DFT results

triclinic SrV₄O₁₀ (space group P1̄), Ru_{V} center (site 3 of 4), substitution level 1/8 by DFT (PBEsol) => net spin magnetic moment per cell 5 Bohr magnetons, largest atomic spin magnetic moment 0.915 Bohr magnetons